Calculated properties

When PSb3Sc8Te4 (R-3m) is calculated with r2SCAN, the C11 is 125 GPa, the C12 is 38.8 GPa, the C13 is 48.1 GPa, the C33 is 112 GPa, the C44 is 53.8 GPa and the C14 is -15.5 GPa.
When AgBr6Na2Pd (P1) is calculated with r2SCAN+rVV10, the V/N is 26.4 Å3/atom.
When antifluorite Na2Se (Fm-3m) is calculated with r2SCAN+rVV10 shifted to the HSE06 gap, the long-wavelength index of refraction is 1.91, the high-frequency relative permittivity is 3.66, the RI at 589 nm is 2.01, the Abbe number is 12, the direct-transition absorption onset at α = 1 × 10⁴ cm⁻¹ is 3.06 eV and the calculated absorption onset relative to the band gap is 0.01 eV.
When AlKMnO4 (P2/m) is calculated with r2SCAN+U, the Néel temperature is 25 K, the mean-field estimate of the ordering temperature is 92 K, the paramagnetic Curie–Weiss temperature is 66 K, the bandwidth of spin-wave excitations is 33 meV and the maximum magnon propagation speed is 2.0 km s⁻¹.
When MnPd4Sn (C2/m) is calculated with r2SCAN, the NN Mn–Pd separation is 2.74 Å and the NN Pd–Sn separation is 2.74 Å.
When GeY2 (P-62m) is calculated with r2SCAN, the mean atoms-in-molecules (AIM) charge on Y is 1.25 e and the mean atoms-in-molecules (AIM) charge on Ge is -2.49 e.
When Mg2SrZn2 (C2/m) is calculated with r2SCAN, the electric field gradient Vzz at Sr is 5.13 ×10²¹ V/m², the strontium electric field gradient (EFG) asymmetry parameter is 0.93, the absolute value of eQV_zz/h at the strontium nucleus is 37.8 MHz, the highest-frequency Sr NQR line is 5.84 MHz, the electric field gradient Vzz at Mg is -1.38 ×10²¹ V/m² and the magnesium electric field gradient (EFG) asymmetry parameter is 0.17.
When Y3RhIr2In2Ge (Amm2) is calculated with r2SCAN, the mean atoms-in-molecules (AIM) charge on Y is 1.70 e, the mean atoms-in-molecules (AIM) charge on Rh is -1.18 e, the mean atoms-in-molecules (AIM) charge on Ir is -1.86 e, the mean atoms-in-molecules (AIM) charge on In is 0.02 e and the mean atoms-in-molecules (AIM) charge on Ge is -0.23 e.
We ran r2SCAN on AgZnZr2 (P4/mmm) and found that its density of states at the Fermi level is 0.81 per eV per atom.
When O8RbRe2Tl (P-3m1) is calculated with r2SCAN+rVV10, the ΔE(VB1–VB2) is 0.80 eV.
When Bi3CeK4S8 (R-3m) is calculated with r2SCAN+rVV10, the magnetic moment on the cerium atom is 0.99 μ_B.
When Ag2Al7Ca2Y (R-3m) is calculated with r2SCAN, the spectral width of the indefinite-permittivity range is 0.00 eV and the absorptive part ε2 of the interband dielectric function averaged from 800 to 2500 nm is 34.
We ran r2SCAN on CuGa3Hf2 (R-3m) and found that its interband contribution to ε2 at 3 eV is 18 and its interband contribution to ε2 at 5 eV is 14.
When Li3CmI6 (C2) is calculated with HSE06, the calculated smallest valence-to-conduction band separation at the same k-point is 4.02 eV and the calculated band gap including spin-orbit coupling is 3.36 eV.
When Al8PdSc2 (P4/mmm) is calculated with r2SCAN, the mean atoms-in-molecules (AIM) basin volume for Sc is 11.6 Å^3, the mean atoms-in-molecules (AIM) basin volume for Pd is 33.9 Å^3 and the mean atoms-in-molecules (AIM) basin volume for Al is 16.4 Å^3.
We ran r2SCAN on CNiY (P4_2/mmc) and found that its electric field gradient Vzz at Y is -5.04 ×10²¹ V/m², its yttrium electric field gradient (EFG) asymmetry parameter is 0.00, its electric field gradient Vzz at Ni is -4.54 ×10²¹ V/m², its nickel electric field gradient (EFG) asymmetry parameter is 0.58, its absolute value of eQV_zz/h at the nickel nucleus is 17.8 MHz and its highest-frequency Ni NQR line is 9.39 MHz.